First-principles data

Q: What does r2SCAN give for Y₂ScGaN₄ (P2/m, no. 10)?
A: The bulk modulus K is 180 GPa.

Task: estimate the SevenNet-l3i5 (machine-learned potential) result for HgGaO₂ (Cmmm, no. 65).
Answer: enthalpy of formation -1.14 eV/atom

Task: estimate the HSE06@PBE result for Sb₂AsPO₁₀ (C2, no. 5) (+0.75% uniaxial deformation along [001]).
Answer: computed band-gap energy 3.74 eV

Q: What does PET-OMat-S (machine-learned potential) give for MgAl (R3̄m, no. 166)?
A: The V/N is 19.4 Å^3/atom.

Q: What does PBEsol give for BaCdAsF (P4/nmm, no. 129) (+3% uniaxial deformation along [001]) (remark: doubtful)?
A: The ε_∞ (isotropic average) is 8.582 and the mean long-wavelength refractive index is 2.929.

Task: estimate the MACE-MPA-0+D3(BJ) (machine-learned potential) result for MgCdPb₂O₄ (Pm, no. 6).
Answer: V/N 18.3 Å^3/atom

Task: estimate the PBE0 result for SrBaZr₂O₆ (Fm3̄m, no. 225).
Answer: computed band-gap energy 5.51 eV

Task: estimate the rev-vdW-DF2 result for NbSi₃C₂Ge₂ (P3m1, no. 156).
Answer: density 4.911 g/cm^3, ⟨d_NN⟩ 2.151 angstrom, lattice parameter along the a axis 3.066 angstrom, cell parameter along the c axis 28.79 angstrom and mean first-shell distance at the Nb site 2.848 angstrom

Q: What does PBE give for K₂MoCl₃Br₃ (R3m, no. 160) (-1.5% uniaxial deformation along [0001])?
A: The lattice parameter along the a axis is 7.358 angstrom, the cell parameter along the c axis is 17.49 angstrom, the density is 3.161 g/cm^3, the ⟨d_NN⟩ is 2.710 angstrom, the minimum distance from K to its nearest neighbors is 3.572 angstrom and the first-shell K bond distance (max.) is 3.683 angstrom.

Q: What does SevenNet-0 (machine-learned potential) give for SnGeSi₂O₈ (C2, no. 5) (-0.8% uniaxial deformation along [100])?
A: The V/N is 16.2 Å^3/atom.

Task: estimate the PBEsol result for MgFeF₄ (Cmmm, no. 65) (-2.25% uniaxial deformation along [001]) (remark: without LO-TO splitting).
Answer: highest Γ-point phonon frequency 513 cm⁻¹

Q: What does PBEsol give for Ca2Br3Cl (Pm)?
A: The average electron effective mass is 0.72 m_0.